First-principles data

HSE06 hybrid DFT gives MnO$_{9}$Sb$_{2}$Sr$_{3}$ [P$\bar{3}$m1, trigonal] a theoretical least direct gap of 0.84 eV.
r2SCAN meta-GGA predicts that Ti2Ni5Rh [Pbam] has a formation energy of -0.51 eV/atom.
r2SCAN+rVV10 gives CH$_{4}$FMgNa$_{3}$O$_{7}$P$_{2}$ [P2$_{1}$/m, monoclinic] a shear modulus of 25.8 GPa, a Young's modulus of 67.0 GPa, a Poisson ratio of 0.30, a density of 2.53 g/cm³, a hydrostatic bulk modulus of 53.8 GPa and a universal anisotropy index of 0.50.
r2SCAN meta-GGA predicts that Nd$_{2}$Re$_{3}$Si$_{5}$ [P4/mnc, tetragonal] has a states at the Fermi level of 0.36 per eV per atom.
r2SCAN meta-GGA gives La3NdO4Se3 [Amm2] a nearest neighbours (La–O) of 2.34 Å, a nearest neighbours (Nd–O) of 2.36 Å and a nearest neighbours (Se–Se) of 2.49 Å.
r2SCAN meta-GGA gives AlGe$_{2}$LaPd [I$\bar{4}$m2, tetragonal] a permittivity at 633 nm (ε1) of 4.0 and a permittivity at 633 nm (ε2) of 18.
r2SCAN meta-GGA gives CaMg$_{2}$Pd$_{3}$ [P4/mmm, tetragonal] a states at the Fermi level of 0.36 per eV per atom.
r2SCAN meta-GGA gives As$_{2}$BaNiPd [I$\bar{4}$m2, tetragonal] an interband ε2 (0.5 eV) of 35, an interband ε2 (0.75 eV) of 30, an interband ε2 (1 eV) of 14, an interband ε2 (1.25 eV) of 9.2, an interband ε2 (1.5 eV) of 9.5 and an interband ε2 (2 eV) of 5.4.
r2SCAN meta-GGA predicts that Tb(CH$_{3}$ON)$_{2}$(HCO$_{2}$)$_{3}$ [C2, monoclinic] has a formation energy of -1.07 eV/atom.
r2SCAN meta-GGA gives Zr2NiSi2 [C2/m] a mean Bader basin volume (Zr) of 14.6 Å³, a mean Bader basin volume (Ni) of 14.3 Å³ and a mean Bader basin volume (Si) of 18.3 Å³.
r2SCAN shifted to the HSE06 gap gives Be$_{2}$S$_{3}$Zn [Fdd2, orthorhombic] a refractive index at 589 nm (along a) of 2.33, a refractive index at 589 nm (along b) of 2.33 and a refractive index at 589 nm (along c) of 2.32.
r2SCAN + SOC predicts that Cl$_{6}$NaThTl [P$\bar{3}$1c, trigonal] has a r2SCAN gap with the coupling of 4.15 eV.